r²SCAN gives Ca₃Pd₂Au (No. 123) a mean net atomic charge of Ca from Bader analysis of 1.35 e, a mean net atomic charge of Pd from Bader analysis of -1.37 e and a mean net atomic charge of Au from Bader analysis of -1.31 e.
r2SCAN+rVV10 gives RbI2Br (Cm) a hole band mass in a direction inclined at 22° to [001] of 0.88 m0, a hole effective mass along a direction 3° from [10−1] of 1.6 m0 and a hole effective mass along the b axis of 4.7 m0.
r²SCAN predicts that Ba4InSbO8 (Cmmm) has a m*h,a of 1.9 m0, an effective mass of holes in the c direction of 2.9 m0 and a hole effective mass along the b axis of 4.0 m0.
r2SCAN+rVV10 gives GeTe₂ (No. 15) a plasma energy ħω_p of 0.84 eV, a r.m.s. Fermi speed of 3.48 ×10⁵ m/s, a ρ0 × λ of 253 ×10⁻¹⁶ Ω m², a smallest principal plasma frequency of 0.70 eV, a max. plasma freq. of 1.04 eV and a product of resistivity and electron mean free path along the most favourable axis of 168 ×10⁻¹⁶ Ω m².
r2SCAN+U+rVV10 gives KTlMnBr₄ (No. 11) a number of 3p electrons per potassium atom in filled states of 6.0, a mean energy of the filled potassium 3p states measured from the valence band edge of -12.23 eV, a number of 6s electrons per thallium atom in filled states of 2.0, a mean energy of the filled thallium 6s states measured from the valence band edge of -3.34 eV, a number of 6p electrons per thallium atom in filled states of 0.8 and a number of 3d electrons per manganese atom in filled states of 5.2.
r²SCAN gives SrMg₅In₂ (No. 71) a Fermi-level density of states of 0.35 per eV per atom.
r2SCAN+U shifted to the HSE06 gap predicts that MgFe₂SnO₆ (No. 146) has a n∞ of 2.09, a high-frequency dielectric constant of 4.37, a refractive index at 589 nm of 2.17, a birefringence in the long-wavelength limit of 0.054, a double refraction for 589 nm light of 0.061 and an Abbe no. of 18.
r²SCAN gives Ni5GaAl2 (Cmmm) a 400–700 nm absorption cross section per volume of a sphere in water in the small-particle limit of 22 μm²/μm³ and a 700–1350 nm absorption cross section per volume of a sphere in water in the small-particle limit of 3.8 μm²/μm³.
r²SCAN predicts that La2AgAl7 (P4mm) (remark: metallic, and in good metals electrons carry most of the heat) has a κe (Wiedemann–Franz, 300 K) of 17 W/mK, a bulk-to-shear modulus ratio of 1.69, a longitudinal sound velocity of 5.54 km/s, a speed of sound (transverse waves) of 3.19 km/s, a mean sound speed of 3.54 km/s, a θD of 381 K and a minimum lattice thermal conductivity of 0.87 W/mK.
r²SCAN predicts that Na₅TlO₄ (No. 61) has a number of 6s electrons per thallium atom in filled states of 1.0, a mean energy of the filled thallium 6s states measured from the valence band edge of -4.88 eV, a number of 6p electrons per thallium atom in filled states of 0.9, a mean energy of the filled thallium 6p states measured from the valence band edge of -1.68 eV, a number of 2p electrons per oxygen atom in filled states of 5.2 and a mean energy of the filled oxygen 2p states measured from the valence band edge of -0.77 eV.
r²SCAN predicts that BaMgAg₂In₂ (No. 164) has an optical reflectivity R at 450 nm of 60 %, an optical reflectivity R at 550 nm of 49 %, an optical reflectivity R at 633 nm of 54 % and an optical reflectivity R at 650 nm of 55 %.
r²SCAN predicts that Na2NpGeO6 (P42/m) has a closest Ge–O contact distance of 1.76 Å, a closest Np–O contact distance of 1.81 Å and a closest Na–O contact distance of 2.13 Å.
r2SCAN+SOC gives NaBa₂Nb₅O₁₅ (No. 100) a magnitude of the valence-band spin splitting of 0.00 meV, a conduction band spin-splitting energy of 8 meV and a conduction-band spin-splitting coefficient α of 0.10 eV Å.
r2SCAN+rVV10 predicts that FrLiCdSe₂ (No. 119) has a V/N of 29 A^3/atom.
r2SCAN+rVV10 predicts that Rb₂TmBiS₄ (No. 10) has a number of 3p electrons per sulfur atom in filled states of 4.9 and a mean energy of the filled sulfur 3p states measured from the valence band edge of -1.81 eV.
r²SCAN gives Cu₂AgZn (No. 59) an avg. Im ε_inter for λ from 800 to 2500 nm of 19.
r²SCAN predicts that Ti₃Sb₂(PO₄)₆ (No. 146) has a ΔHf of -2.5 eV/atom.
r2SCAN+rVV10 predicts that Sn₆AsTe₃S₂ (No. 12) has a mean net atomic charge of Sn from Bader analysis of 0.81 e, a mean net atomic charge of As from Bader analysis of -0.84 e, a mean net atomic charge of Te from Bader analysis of -0.66 e and a mean net atomic charge of S from Bader analysis of -1.01 e.
r²SCAN gives FrFe₂Te₃ (No. 63) a magnetic transition temperature (MFA) of 1540 K, a Curie–Weiss temperature of -864 K, an energy width of the spin-wave spectrum of 258 meV and a maximum magnon velocity of 75 km/s.
r²SCAN predicts that LaInGa2 (P4/mmm) has a V/N of 24 A^3/atom.
r²SCAN gives Pd5AuGa6 (Cmmm) a width of the hyperbolic region of 0.00 eV and an avg. Im ε_inter for λ from 800 to 2500 nm of 24.
r2SCAN+U gives CsFeAsF₆ (No. 5) an electron band mass of 1.70 m0.
r²SCAN gives Gd₄IrCd (No. 216) a μ0M of 0.27 T and a Fermi-level spin polarization of -9 %.
r²SCAN predicts that Ti₆NiGa₂ (No. 189) has a mean net atomic charge of Ti from Bader analysis of 0.94 e, a mean net atomic charge of Ni from Bader analysis of -2.21 e and a mean net atomic charge of Ga from Bader analysis of -1.71 e.
r2SCAN+rVV10 shifted to the HSE06 gap predicts that Rb₄CaCl₆ (No. 167) has a n∞ of 1.59, a high-frequency dielectric constant of 2.53, a refractive index at 589 nm of 1.61, a birefringence in the long-wavelength limit of 0.007, a double refraction for 589 nm light of 0.008 and an Abbe no. of 50.
r²SCAN gives Ni₄TiS₄ (No. 121) a number of 3d electrons per nickel atom in filled states of 8.8, an occupied Ni 3d band center relative to the Fermi level of -1.77 eV, a number of 3d electrons per titanium atom in filled states of 3.1, an occupied Ti 3d band center relative to the Fermi level of -3.01 eV, a number of 3p electrons per sulfur atom in filled states of 4.6 and an occupied S 3p band center relative to the Fermi level of -5.05 eV.
r²SCAN predicts that La₂MgZn₂ (No. 127) has a Fermi-level density of states of 0.88 per eV per atom.
r²SCAN predicts that Sc2BiO (P4/nmm) has a N(EF) with SOC of 0.47 per eV per atom.
r2SCAN+rVV10 gives C8H4Br2O2 (C2/c) an incompressibility of 13 GPa.
r2SCAN+U predicts that Li₂FeCl₄ (No. 74) has a conduction-band effective mass along b of 6.4 m0.
r²SCAN predicts that Ni₂NbSn (No. 225) has a N(EF) with SOC of 0.51 per eV per atom.
r²SCAN gives V7Ir6 (R-3m) a mass per unit volume of 13.3 g cm⁻³.